Simulation summary

r²SCAN ΔSCF on r²SCAN+rVV10 geometries gives an N atom (in C6H17HfN2O; bonded to 2 C and Hf; one of 2 alike) of the adsorbed product of the step O-Hf(NEtMe)3* + H2O → O-Hf(NEtMe)2(OH)* + HNEtMe (earlier: Hf(NEtMe)4 binds at O-H and loses NEtMe as HNEtMe) on a-Ta$_{2}$O$_{5}$ functionalized with OH at 4.7 groups/nm² (coverage = 0.79/nm2) (remark: not checked against measurements; one small patch, and a learned potential made the glass; the surface is metastable, as it has a lower form; the product may have lower forms) a N 1s core-level shift relative to N bonded to 2 C and one Hf in gas-phase Hf(NEtMe)4 of -0.68 eV, a ΔBE_initial-state(N 1s) vs. N bonded to 2 C and Hf in Hf(NEtMe)4(g) of 0.05 eV and a final-state term ΔE$_{final}$ of the N 1s binding-energy shift from N with 2 C and one Hf as nearest neighbours in Hf(NEtMe)4 vapour of -0.73 eV. r²SCAN on r²SCAN+rVV10 geometries gives a Xe atom (no bond to the surface) of reacted XeF2 (split into Xe (with no bond to the surface) and 2 × F (on Hf)) on hydroxyl-covered m-HfO$_{2}$(-111) with terminal OH at 2.3/nm², bridging OH at 2.3/nm² and H$_{2}$O at 2.3/nm² (coverage = 0.76/nm2) (remark: other products may be lower) a Xe Bader charge (ground state) of 0.02 e, a Bader charge of Xe with the core hole (hole charge included) of 0.95 e and a screening electrons gained by the adsorbate with the core hole (Bader count, which overstates charge transfer) of 0.08. rev-vdW-DF2 on r²SCAN+rVV10 geometries gives one N2 molecule in amorphous-phase Ga$_{2}$O$_{3}$ (site of lowest insertion energy in one supercell, nearest atom of the unperturbed glass 0.77 Å from its center, tightest contact N–O 2.48 Å) (remark: not checked against measurements; a learned potential made the glass; bonds of the glass change) a ΔE$_{sol}$ (free gas → dissolved state, negative if exothermic) of 1.18 eV. r²SCAN ΔSCF gives an O atom (neighbours In at 2.05 Å (which has 4 O), In at 2.14 Å (4 O), In at 2.24 Å (6 O), In at 2.51 Å (6 O); 1.92 Å from the defect) at an O vacancy with one H 3.8 Å away (charge -1; as H on metal; the missing O was bonded to 3 In; the metals nearest to the vacant site are In at 1.8 Å, In at 1.9 Å, In at 2.2 Å, In at 3.5 Å and In at 3.5 Å) in In$_{2}$O$_{3}$ with an amorphous structure (remark: not checked against measurements; a learned potential made the glass; it may ionize in a larger cell; metals trap two of the electrons, and in HSE06 such forms are almost never as stable as charge +1; without the cell's charged background, about 0.2 eV higher per unit of positive charge) a ΔBE(O 1s) relative to the O mean in the defect-free film of -0.29 eV. rev-vdW-DF2 predicts that the band of the C-H stretch of CH3 bonded to Si (the higher in wavenumber of 2 such; one mode per cell) at the reacting site after the step SiMe3* → SiMe2* + Me* (earlier: SiMe3(NMe2) dissociates at its bond to NMe2) on bare Ru(0001) surface (in-plane cell area of 1.0 nm²) (remark: such values missed their lab check in r2SCAN+rVV10; the product may have lower forms) has a vibrational frequency in the harmonic approximation of 2931 1/cm. r²SCAN+rVV10 predicts that the ferroelectric orthorhombic phase of ZrO$_{2}$ with 12.5% Ce on cation sites, the dopants filling neighbouring cation layers perpendicular to [100] one after another (no external stress, supercell composition Zr$_{28}$Ce$_{4}$O$_{64}$) (remark: not checked against measurements) has a mean electronic dielectric constant of 5.31. PBEsol ΔSCF on r²SCAN+rVV10 geometries predicts that a surface Si atom (bonded to 4 N, and to O of the adsorbate; 1.6 Å below the adsorbate-free surface's top heavy atom) beside intact adsorbed MeOH on amorphous Si$_{3}$N$_{4}$ slab with 4.3 F/nm² and 4.3 NH/nm² on its surface (coverage = 0.86/nm2) (remark: its lab check passed, but had no case like this; one small patch, and a learned potential made the glass; the surface is metastable, as it has a lower form) has a Si 2p3/2 BE (vs. E$_{vac}$ of the adsorbate-free surface, one-point calibration to experiment) of 106.98 eV and a silicon 2p3/2 core-electron binding energy shift (ΔCEBE) from the same level in the substrate of 0.12 eV. harmonic transition-state theory on RPBE//rev-vdW-DF2 predicts that CHCHC* → CHC* + CH* on Ir(211) precovered with 5.5 O atoms/nm² (in-plane cell area 1.09 nm²) has a log10 of the forward rate coefficient in s⁻¹ at 200 °C of -2.4, a log10 of the forward rate coefficient in s⁻¹ at 300 °C of 0.4, a log10 of the forward rate coefficient in s⁻¹ at 400 °C of 2.3 and a log10 of the backward rate constant in site⁻¹ s⁻¹ at 300 °C and unit coverages of -5.1. r²SCAN predicts that Ga at the Cu(111)/TaN(0001) coincidence interface with Ta-terminated WC-type TaN (ground-state interstitial site, one solute per 0.66 nm² of interface, 4:3 surface-cell match, rotation angle 30°, TaN under -0.6% and -0.6% in-plane strain) (remark: not checked against measurements; an idealized interface, with no sites tried inside the TaN) has an impurity segregation energy with respect to the substitutional position in bulk Cu (negative = attractive) of 0.63 eV. HSE predicts that an O vacancy complexed with NH near the a-SiO$_{2}$/β-Ga$_{2}$O$_{3}$(-201) heterointerface (1.0 Å into β-Ga$_{2}$O$_{3}$ from interface 1) (remark: one site in one model; a metastable level; the passivant doesn't stay bonded at the defect; includes a wider rearrangement of the stack; an unsure charge correction; this method missed its lab check) has a (+6/+5) charge transition level above the VBM of β-Ga$_{2}$O$_{3}$ of 1.83 eV and a (+5/+4) charge transition level above the VBM of β-Ga$_{2}$O$_{3}$ of 3.66 eV. binary-encounter-Bethe (BEB) theory on G0W0 levels//ωB97X-D3(BJ) gives gaseous W(tBu)F5 (name: (tert-butyl)pentafluorotungsten) (remark: not checked against measurements) a total electron ionization (EI) cross-section maximum of 20.8 Å² and an electron ionization (EI) cross-section peak energy of 94 eV. LAK on r²SCAN geometries gives a Ga atom (bonded to 4 O at 1.79 to 1.99 Å) in amorphous Ga-Zn mixed oxide with a molar Ga-to-Zn ratio of 2:1 (quenched sample no. 4, free of defects) (remark: such values missed their lab check; a learned potential made the glass) a nuclear quadrupole coupling constant C_Q of ⁷¹Ga of -30.9 MHz.